Within r2SCAN, the (110) surface plane of Pu in Fddd, orthorhombic (10.3 Å thick) is found to have a density of electronic states g(E) within roughly 0.2 eV on either side of the Fermi level of 2.219 states/eV per atom. Within r2SCAN+SOC, the (100) surface plane of AuInPd4 in C2/m, monoclinic (12.6 Å thick) is found to have a density of electronic states g(E) within roughly 0.2 eV on either side of the Fermi level of 0.462 states/eV per atom. CoMn5 in P-62m, hexagonal was studied in r2SCAN, where its density of electronic states g(E) within roughly 0.2 eV on either side of the Fermi level equals 1.186 states/eV per atom. Within r2SCAN, Rh3Ta2 in Fdd2, orthorhombic is found to have a density of electronic states g(E) within roughly 0.2 eV on either side of the Fermi level of 0.640 states/eV per atom.